DFT results

r2SCAN+rVV10 run on Sc4C3 (I-43d), (332) surface (remark: may be polar) finished: surface energy = 2.3 J m-2
DFT-r2SCAN run on AsSb (0001) surface (No. 160) finished: surface energy = 0.1 J m-2
DFT-r2SCAN run on tetragonal Ni₃P finished: calculated density = 8.08 g/cm^3, energy above the convex hull of competing phases = -16 meV atom⁻¹, cohesive energy = 4.77 eV/atom, N(EF) = 0.54 per eV per atom [observed: density = 7.7 g/cm³ (Fe3P type, 298 K)]
DFT-r2SCAN run on AgCs₅O₂Te (100) surface (No. 123) finished: surface energy = 0.2 J m-2